Calculated properties

monoclinic VFeAs2 (P21/m, monoclinic), wavelength: 633, thickness: 10 / r2SCAN / CIE 1976 colour parameter b* 3 / CIELAB chroma 3 / α_sol (flat surface) 49 % / light transmittance τv of a layer of thickness 10 nm under daylight illumination 26 % / hyperbolic bandwidth 0.00 eV / ΔR between polarizations at 633 nm 5 points